Simulation summary

* TiN(001)/a-HfO2/TiN(001) stack with 5.2 extra O atoms per nm², Ti atom (bonded to 2 O at 1.85 to 2.20 Å and 4 N at 2.07 to 2.15 Å; bonded to the added O; in the electrode's outer plane) at O on N's site (in the electrode's outer plane) in a stack: PBEsol ΔSCF on r2SCAN geometries (remark: atoms' shifts narrowly missed their lab check; one small model of the interface; the stack has a lower, rebuilt form) core-level Ti 2p binding-energy shift (relative to the same atom without the defect) 0.04 eV, initial-state part of the Ti 2p shift (relative to the same atom without the defect) 0.10 eV, final-state (screening) part of the Ti 2p shift (relative to the same atom without the defect) -0.06 eV